First-principles data

| Crystal | Theory | Remark | Result |
|---|---|---|---|
| InSe(0001) (P6̄m2)/PbS(111) | r2SCAN+rVV10 | - | ideal work of separation 0.27 J/m²; smallest cross-interface atomic separation 3.51 Å; interface dipole barrier 0.66 eV |
| ZrN(100)/CuAlS₂(101) | r2SCAN+rVV10 | this method failed a lab check: work of separation | ideal work of separation 1.24 J/m² |
| Sb(0001)–SnO(001) interface | r2SCAN+rVV10 | this method failed a lab check: a work of adhesion's change between two substrates | ideal work of separation 0.33 J/m²; min(W_sep, 2γ_metal) 0.33 J/m²; Young contact angle θY 85 deg |
| P63/mmc Nd(0001) on P213 CoSi(100) | r2SCAN+rVV10 | - | ideal work of separation 3.39 J/m²; smallest cross-interface atomic separation 2.62 Å; work function of Nd minus that of CoSi -1.28 eV |
| Fd-3m CoAl2O4(110) on Pnma LaGaO3(100) | r2SCAN+rVV10 | - | ideal work of separation 3.15 J/m²; smallest cross-interface atomic separation 1.82 Å; interface dipole barrier 0.74 eV |
| AlInP₂(100) [zincblende (110)]/BeSe(100) | r2SCAN+rVV10 | - | ideal work of separation 0.70 J/m²; smallest cross-interface atomic separation 2.07 Å; interface dipole barrier -0.80 eV |
| InSb(110)/MgB₇(011) | r2SCAN+rVV10 | - | ideal work of separation 1.45 J/m²; smallest cross-interface atomic separation 2.28 Å; interface dipole barrier -0.82 eV |
| GaAs(110)/PdSe₂(001) | r2SCAN+rVV10 | - | ideal work of separation 0.37 J/m²; smallest cross-interface atomic separation 2.88 Å; interface dipole barrier 0.21 eV |